First-principles data

We ran HSE06 + SOC on mobile electrons in lead diselenide (PbSe2) [I4/mcm, #140] and found that its Seebeck coefficient α for a doping density of 1e+18/cm³ at 300 K is -47 μV/K, its Seebeck coefficient α for a doping density of 1e+19/cm³ at 300 K is -70 μV/K and its Seebeck coefficient α for a doping density of 1e+20/cm³ at 300 K is -45 μV/K. We ran r2SCAN + SOC on mobile electrons in PtGeSe3 [C2/m, #12] (remark: The undoped crystal's own electrons and holes change the coefficient by 10 μV/K or more up to 10¹⁸ per cm³ at 900 K, and the second set's often at heavier doping and lower temperature too. Those values hang on the gap, and on giving electrons and holes the same relaxation time. r2SCAN usually makes a gap too narrow. HSE06 gives these bands a gap of 1.34 eV) and found that its Seebeck coefficient α for a doping density of 1e+18/cm³ at 300 K is -374 μV/K, its Seebeck coefficient α for a doping density of 1e+19/cm³ at 300 K is -185 μV/K, its Seebeck coefficient α for a doping density of 1e+20/cm³ at 300 K is -53 μV/K and its Seebeck coefficient α for a doping density of 1e+21/cm³ at 300 K is -47 μV/K. We ran r2SCAN + SOC on mobile electrons in B8 barium oxide and found that its Seebeck coefficient α for a doping density of 1e+18/cm³ at 300 K is -524 μV/K, its Seebeck coefficient α for a doping density of 1e+19/cm³ at 300 K is -328 μV/K, its Seebeck coefficient α for a doping density of 1e+20/cm³ at 300 K is -147 μV/K and its Seebeck coefficient α for a doping density of 1e+21/cm³ at 300 K is -42 μV/K. When holes in MgTiSiO5 [Cc] is calculated with HSE06 + SOC, the Seebeck coefficient α for a doping density of 1e+18/cm³ at 300 K is 773 μV/K, the Seebeck coefficient α for a doping density of 1e+19/cm³ at 300 K is 574 μV/K, the Seebeck coefficient α for a doping density of 1e+20/cm³ at 300 K is 376 μV/K and the Seebeck coefficient α for a doping density of 1e+21/cm³ at 300 K is 182 μV/K. When mobile electrons in Sr3ScIrO6 [R-3c, #167] is calculated with r2SCAN + SOC, the Seebeck coefficient α for a doping density of 1e+18/cm³ at 300 K is -621 μV/K, the Seebeck coefficient α for a doping density of 1e+19/cm³ at 300 K is -423 μV/K, the Seebeck coefficient α for a doping density of 1e+20/cm³ at 300 K is -229 μV/K and the Seebeck coefficient α for a doping density of 1e+21/cm³ at 300 K is -70 μV/K. We ran HSE06 + SOC on electrons in Ca2TiSiO6 [Fm-3m] and found that its Seebeck coefficient α for a doping density of 1e+18/cm³ at 300 K is -648 μV/K, its Seebeck coefficient α for a doping density of 1e+19/cm³ at 300 K is -450 μV/K, its Seebeck coefficient α for a doping density of 1e+20/cm³ at 300 K is -258 μV/K and its Seebeck coefficient α for a doping density of 1e+21/cm³ at 300 K is -104 μV/K. We ran r2SCAN + SOC on hole transport in wurtz-kesterite Ag2CdSnS4 (remark: The undoped crystal's own electrons and holes change the coefficient by 10 μV/K or more up to 10¹⁸ per cm³ at 900 K, and the second set's often at heavier doping and lower temperature too. Those values hang on the gap, and on giving electrons and holes the same relaxation time. r2SCAN usually makes a gap too narrow. HSE06 gives these bands a gap of 1.59 eV) and found that its Seebeck coefficient α for a doping density of 1e+18/cm³ at 300 K is 567 μV/K, its Seebeck coefficient α for a doping density of 1e+19/cm³ at 300 K is 372 μV/K, its Seebeck coefficient α for a doping density of 1e+20/cm³ at 300 K is 200 μV/K and its Seebeck coefficient α for a doping density of 1e+21/cm³ at 300 K is 75 μV/K. When holes in pyrochlore Y2Ge2O7 [Fd-3m] is calculated with HSE06 + SOC, the Seebeck coefficient α for a doping density of 1e+18/cm³ at 300 K is 768 μV/K, the Seebeck coefficient α for a doping density of 1e+19/cm³ at 300 K is 569 μV/K, the Seebeck coefficient α for a doping density of 1e+20/cm³ at 300 K is 372 μV/K and the Seebeck coefficient α for a doping density of 1e+21/cm³ at 300 K is 181 μV/K. When hole transport in MgZnTe2 [P-4m2, #115] is calculated with HSE06 + SOC, the Seebeck coefficient α for a doping density of 1e+18/cm³ at 300 K is 495 μV/K, the Seebeck coefficient α for a doping density of 1e+19/cm³ at 300 K is 301 μV/K, the Seebeck coefficient α for a doping density of 1e+20/cm³ at 300 K is 130 μV/K and the Seebeck coefficient α for a doping density of 1e+21/cm³ at 300 K is 37 μV/K. We ran r2SCAN + SOC on hole transport in KBBF (KBe2(BO3)F2) [R-3c, #167] and found that its Seebeck coefficient α for a doping density of 1e+18/cm³ at 300 K is 718 μV/K, its Seebeck coefficient α for a doping density of 1e+19/cm³ at 300 K is 520 μV/K, its Seebeck coefficient α for a doping density of 1e+20/cm³ at 300 K is 323 μV/K and its Seebeck coefficient α for a doping density of 1e+21/cm³ at 300 K is 136 μV/K. When holes in CoPSe [P21/c] is calculated with HSE06 + SOC, the Seebeck coefficient α for a doping density of 1e+18/cm³ at 300 K is 426 μV/K, the Seebeck coefficient α for a doping density of 1e+19/cm³ at 300 K is 233 μV/K, the Seebeck coefficient α for a doping density of 1e+20/cm³ at 300 K is 79 μV/K and the Seebeck coefficient α for a doping density of 1e+21/cm³ at 300 K is 18 μV/K. We ran r2SCAN + SOC on mobile electrons in Li2BaMg2Si2 [R-3m, #166] (remark: The undoped crystal's own electrons and holes change the coefficient by 10 μV/K or more up to 10²⁰ per cm³ at 300 K, up to 10²⁰ at 600 K and up to 10²⁰ at 900 K, and the second set's often at heavier doping and lower temperature too. Those values hang on the overlap, and on giving electrons and holes the same relaxation time. r2SCAN can close a real gap. HSE06 gives these bands no gap) and found that its Seebeck coefficient α for a doping density of 1e+18/cm³ at 300 K is -20 μV/K, its Seebeck coefficient α for a doping density of 1e+19/cm³ at 300 K is -24 μV/K, its Seebeck coefficient α for a doping density of 1e+20/cm³ at 300 K is -55 μV/K and its Seebeck coefficient α for a doping density of 1e+21/cm³ at 300 K is -29 μV/K. We ran HSE06 + SOC on mobile electrons in aluminum antimonide (AlSb) [P4_2/mnm, #136] and found that its Seebeck coefficient α for a doping density of 1e+18/cm³ at 300 K is -370 μV/K, its Seebeck coefficient α for a doping density of 1e+19/cm³ at 300 K is -183 μV/K, its Seebeck coefficient α for a doping density of 1e+20/cm³ at 300 K is -68 μV/K and its Seebeck coefficient α for a doping density of 1e+21/cm³ at 300 K is -40 μV/K. When hole transport in Ag5BiF8 [I-4m2, #119] is calculated with HSE06 + SOC, the Seebeck coefficient α for a doping density of 1e+18/cm³ at 300 K is 710 μV/K, the Seebeck coefficient α for a doping density of 1e+19/cm³ at 300 K is 511 μV/K, the Seebeck coefficient α for a doping density of 1e+20/cm³ at 300 K is 313 μV/K and the Seebeck coefficient α for a doping density of 1e+21/cm³ at 300 K is 124 μV/K. When mobile electrons in Sn2OF2 [C2/m, #12] is calculated with HSE06 + SOC, the Seebeck coefficient α for a doping density of 1e+18/cm³ at 300 K is -475 μV/K, the Seebeck coefficient α for a doping density of 1e+19/cm³ at 300 K is -280 μV/K, the Seebeck coefficient α for a doping density of 1e+20/cm³ at 300 K is -118 μV/K and the Seebeck coefficient α for a doping density of 1e+21/cm³ at 300 K is -55 μV/K. We ran r2SCAN + SOC on hole transport in CuScW2O8 [P-1, #2] (remark: The undoped crystal's own electrons and holes change the coefficient by 10 μV/K or more up to 10¹⁹ per cm³ at 900 K, and the second set's often at heavier doping and lower temperature too. Those values, of which some even have their sign reversed, hang on the gap, and on giving electrons and holes the same relaxation time. r2SCAN usually makes a gap too narrow. HSE06 gives these bands a gap of 2.08 eV) and found that its Seebeck coefficient α for a doping density of 1e+18/cm³ at 300 K is 637 μV/K, its Seebeck coefficient α for a doping density of 1e+19/cm³ at 300 K is 440 μV/K, its Seebeck coefficient α for a doping density of 1e+20/cm³ at 300 K is 250 μV/K and its Seebeck coefficient α for a doping density of 1e+21/cm³ at 300 K is 104 μV/K.